Calculated properties

Hf2Ti2SnS10 [C2/m], two-dimensional (2D) nanosheet, 1-layer by rVV10 → electron affinity χ 5.8 eV